First-principles data

We ran PBEsol on SiP3 in Im-3m and found that its magnetic moment is 0.0 μB/atom. When BaZn₄As₃ in P4/mmm, no. 123 (no spin) is calculated with r²SCAN, the ΔH_f is -0.5 eV per atom. We ran r²SCAN on CaIn₂S₄ (calcium indium sulfide) in I-4, no. 82 and found that its ΔH_f is -1.2 eV per atom. We ran PBEsol on Li₃BiBrCl₅ in P1, no. 1 and found that its ρ is 3.67 g/cm^3. When La₂YAl in Cmcm, no. 63 is calculated with r²SCAN, the ΔH_f is -0.2 eV per atom. When zinc-blende beryllium telluride is calculated with r²SCAN, the static ε_r is 8. When FeOCl-type zirconium nitride iodide is calculated with HSE06, the electronic band gap at the HSE06 level is 2.19 eV. We ran r²SCAN on Ca₃Zr₂TiO₉ in P2₁/c, no. 14 and found that its magnetic moment is 0.0 μB/atom. We ran r2SCAN+rVV10 on Ga₃Po₂Br₅ in P1, no. 1 and found that its ΔH_f is -0.7 eV per atom. We ran HSE06 on Ca₂O(OH)₂ in R-3m, no. 166 and found that its calculated band gap is 5.9 eV. We ran Boltzmann equation in PET-MAD, on a structure that the potential relaxed and DFT didn't on Cs2HfCl6 in P-3m1 (temperature: 300) and found that its fractional contribution of the wave-like channel to κ_ph at T = 300 K from the BTE using a machine-learning potential (MLP) is 21 %, its proportion of heat-carrying phonon scattering due to 4-phonon interactions at 300 K (Peierls-Boltzmann equation, machine-learning force field) is 22 % and its Λ at κ_cum/κ_L = 0.5 (MLP-based phonon BTE, 300 K) is 5.2 nm. We ran r2SCAN+rVV10 on Y₂SiO₄(CN₂) in P-1, no. 2 and found that its ρ is 4.28 g/cm^3, its energy relative to the most stable decomposition products is 1 meV atom⁻¹ and its cohesive energy of the solid is 6.86 eV per atom.